First-principles data

Formula, Space group, Method, Remark, Largest spin moment on one atom [μB]
HfNbNi2Si4, P4mm, r2SCAN, doubtful, 0.435